Computed values

HSE06 run on cubic Si8C7Ge (F-43m), neutral point defect V_C (site 2 of 2), supercell of 64 atoms (remark: doubtful) finished: total spin moment per cell = 0.250 μB, largest local magnetic moment (spin contribution) = 0.017 μB